Simulation summary

formula & space group & functional & result \\
\hline
GaAlCr2O6 & R3 & r2SCAN+U & one-dimensional r.m.s. amplitude of vibration of gallium atoms at 0 K 0.035 Å; one-dimensional r.m.s. amplitude of vibration of aluminum atoms at 0 K 0.042 Å; one-dimensional r.m.s. amplitude of vibration of chromium atoms at 0 K 0.034 Å; one-dimensional r.m.s. amplitude of vibration of oxygen atoms at 0 K 0.049 Å \\
NaHoS2 & R-3m & r2SCAN & one-dimensional r.m.s. amplitude of vibration of sodium atoms at 0 K 0.071 Å; one-dimensional r.m.s. amplitude of vibration of holmium atoms at 0 K 0.034 Å; one-dimensional r.m.s. amplitude of vibration of sulfur atoms at 0 K 0.051 Å \\
TlCdCl3 & Pnma & r2SCAN+rVV10 & one-dimensional r.m.s. amplitude of vibration of thallium atoms at 0 K 0.047 Å; one-dimensional r.m.s. amplitude of vibration of cadmium atoms at 0 K 0.046 Å; one-dimensional r.m.s. amplitude of vibration of chlorine atoms at 0 K 0.062 Å \\
NiCu$_7$ & Fm$\bar{3}$m & r2SCAN & one-dimensional r.m.s. amplitude of vibration of nickel atoms at 0 K 0.041 Å; one-dimensional r.m.s. amplitude of vibration of copper atoms at 0 K 0.041 Å \\
GeSb$_2$Te$_4$ & Pbam & r2SCAN+rVV10 & one-dimensional r.m.s. amplitude of vibration of germanium atoms at 0 K 0.051 Å; one-dimensional r.m.s. amplitude of vibration of antimony atoms at 0 K 0.047 Å; one-dimensional r.m.s. amplitude of vibration of tellurium atoms at 0 K 0.046 Å \\
Ba$_2$Zr$_3$S$_8$ & C2/m & r2SCAN+rVV10 & one-dimensional r.m.s. amplitude of vibration of barium atoms at 0 K 0.042 Å; one-dimensional r.m.s. amplitude of vibration of zirconium atoms at 0 K 0.042 Å; one-dimensional r.m.s. amplitude of vibration of sulfur atoms at 0 K 0.055 Å \\
ordered Ba$_{0.5}$Sr$_{0.25}$Ca$_{0.25}$S & P2/m & r2SCAN+rVV10 & one-dimensional r.m.s. amplitude of vibration of barium atoms at 0 K 0.039 Å; one-dimensional r.m.s. amplitude of vibration of strontium atoms at 0 K 0.042 Å; one-dimensional r.m.s. amplitude of vibration of calcium atoms at 0 K 0.054 Å; one-dimensional r.m.s. amplitude of vibration of sulfur atoms at 0 K 0.055 Å \\
kukharenkoite-(La) (Ba$_2$La(CO$_3$)$_3$F) & - & r2SCAN & one-dimensional r.m.s. amplitude of vibration of barium atoms at 0 K 0.038 Å; one-dimensional r.m.s. amplitude of vibration of lanthanum atoms at 0 K 0.033 Å; one-dimensional r.m.s. amplitude of vibration of carbon atoms at 0 K 0.053 Å; one-dimensional r.m.s. amplitude of vibration of oxygen atoms at 0 K 0.065 Å; one-dimensional r.m.s. amplitude of vibration of fluorine atoms at 0 K 0.068 Å \\
Cs7Au5O2 & Immm & r2SCAN & one-dimensional r.m.s. amplitude of vibration of cesium atoms at 0 K 0.053 Å; one-dimensional r.m.s. amplitude of vibration of gold atoms at 0 K 0.052 Å; one-dimensional r.m.s. amplitude of vibration of oxygen atoms at 0 K 0.069 Å \\
Na2Ca2(CO3)3 & Amm2 & r2SCAN & one-dimensional r.m.s. amplitude of vibration of sodium atoms at 0 K 0.065 Å; one-dimensional r.m.s. amplitude of vibration of calcium atoms at 0 K 0.048 Å; one-dimensional r.m.s. amplitude of vibration of carbon atoms at 0 K 0.053 Å; one-dimensional r.m.s. amplitude of vibration of oxygen atoms at 0 K 0.064 Å \\
AcTiAsO$_2$ & Cmcm & r2SCAN & one-dimensional r.m.s. amplitude of vibration of actinium atoms at 0 K 0.028 Å; one-dimensional r.m.s. amplitude of vibration of titanium atoms at 0 K 0.049 Å; one-dimensional r.m.s. amplitude of vibration of arsenic atoms at 0 K 0.039 Å; one-dimensional r.m.s. amplitude of vibration of oxygen atoms at 0 K 0.056 Å \\
MgGaAlS4 & I-4 & r2SCAN & one-dimensional r.m.s. amplitude of vibration of magnesium atoms at 0 K 0.061 Å; one-dimensional r.m.s. amplitude of vibration of gallium atoms at 0 K 0.044 Å; one-dimensional r.m.s. amplitude of vibration of aluminum atoms at 0 K 0.053 Å; one-dimensional r.m.s. amplitude of vibration of sulfur atoms at 0 K 0.053 Å \\
Pr(HCO2)3 & R3m & r2SCAN & one-dimensional r.m.s. amplitude of vibration of praseodymium atoms at 0 K 0.033 Å; one-dimensional r.m.s. amplitude of vibration of hydrogen atoms at 0 K 0.151 Å; one-dimensional r.m.s. amplitude of vibration of carbon atoms at 0 K 0.064 Å; one-dimensional r.m.s. amplitude of vibration of oxygen atoms at 0 K 0.067 Å \\
HfNi$_4$P$_2$ & P4$_2$/mnm & r2SCAN & one-dimensional r.m.s. amplitude of vibration of hafnium atoms at 0 K 0.031 Å; one-dimensional r.m.s. amplitude of vibration of nickel atoms at 0 K 0.041 Å; one-dimensional r.m.s. amplitude of vibration of phosphorus atoms at 0 K 0.044 Å \\
Ti$_4$GaC$_3$ MAX phase & - & r2SCAN & one-dimensional r.m.s. amplitude of vibration of titanium atoms at 0 K 0.036 Å; one-dimensional r.m.s. amplitude of vibration of gallium atoms at 0 K 0.046 Å; one-dimensional r.m.s. amplitude of vibration of carbon atoms at 0 K 0.050 Å \\
CdAs$_2$ & Pna2$_1$ & r2SCAN+rVV10 & one-dimensional r.m.s. amplitude of vibration of cadmium atoms at 0 K 0.046 Å; one-dimensional r.m.s. amplitude of vibration of arsenic atoms at 0 K 0.044 Å \\
BaSn$_2$S$_3$ & P2$_1$/m & r2SCAN+rVV10 & one-dimensional r.m.s. amplitude of vibration of barium atoms at 0 K 0.042 Å; one-dimensional r.m.s. amplitude of vibration of tin atoms at 0 K 0.044 Å; one-dimensional r.m.s. amplitude of vibration of sulfur atoms at 0 K 0.057 Å \\
ordered ZnSe$_{0.25}$S$_{0.75}$ & P$\bar{4}$3m & r2SCAN & one-dimensional r.m.s. amplitude of vibration of zinc atoms at 0 K 0.047 Å; one-dimensional r.m.s. amplitude of vibration of selenium atoms at 0 K 0.041 Å; one-dimensional r.m.s. amplitude of vibration of sulfur atoms at 0 K 0.049 Å \\
Ba$_5$(PO$_4$)$_3$Br & P6$_3$/m & r2SCAN & one-dimensional r.m.s. amplitude of vibration of barium atoms at 0 K 0.038 Å; one-dimensional r.m.s. amplitude of vibration of phosphorus atoms at 0 K 0.043 Å; one-dimensional r.m.s. amplitude of vibration of oxygen atoms at 0 K 0.065 Å; one-dimensional r.m.s. amplitude of vibration of bromine atoms at 0 K 0.046 Å \\
BaCaVO(PO4)2 & P21/c & r2SCAN+U & one-dimensional r.m.s. amplitude of vibration of barium atoms at 0 K 0.040 Å; one-dimensional r.m.s. amplitude of vibration of calcium atoms at 0 K 0.048 Å; one-dimensional r.m.s. amplitude of vibration of vanadium atoms at 0 K 0.039 Å; one-dimensional r.m.s. amplitude of vibration of phosphorus atoms at 0 K 0.041 Å; one-dimensional r.m.s. amplitude of vibration of oxygen atoms at 0 K 0.060 Å \\
ordered Ba$_{0.25}$Sr$_{0.75}$Te & Pm$\bar{3}$m & r2SCAN+rVV10 & one-dimensional r.m.s. amplitude of vibration of barium atoms at 0 K 0.039 Å; one-dimensional r.m.s. amplitude of vibration of strontium atoms at 0 K 0.047 Å; one-dimensional r.m.s. amplitude of vibration of tellurium atoms at 0 K 0.042 Å \\
ordered Ga$_{0.875}$Al$_{0.125}$P & F$\bar{4}$3m & r2SCAN & one-dimensional r.m.s. amplitude of vibration of gallium atoms at 0 K 0.042 Å; one-dimensional r.m.s. amplitude of vibration of aluminum atoms at 0 K 0.050 Å; one-dimensional r.m.s. amplitude of vibration of phosphorus atoms at 0 K 0.046 Å \\
La$_2$Zn$_2$SbAsO$_2$ & P4mm & r2SCAN & one-dimensional r.m.s. amplitude of vibration of lanthanum atoms at 0 K 0.035 Å; one-dimensional r.m.s. amplitude of vibration of zinc atoms at 0 K 0.050 Å; one-dimensional r.m.s. amplitude of vibration of antimony atoms at 0 K 0.040 Å; one-dimensional r.m.s. amplitude of vibration of arsenic atoms at 0 K 0.045 Å; one-dimensional r.m.s. amplitude of vibration of oxygen atoms at 0 K 0.058 Å \\
TbBi$_2$O$_4$Br & P4/mmm & r2SCAN & one-dimensional r.m.s. amplitude of vibration of terbium atoms at 0 K 0.032 Å; one-dimensional r.m.s. amplitude of vibration of bismuth atoms at 0 K 0.030 Å; one-dimensional r.m.s. amplitude of vibration of oxygen atoms at 0 K 0.056 Å; one-dimensional r.m.s. amplitude of vibration of bromine atoms at 0 K 0.051 Å \\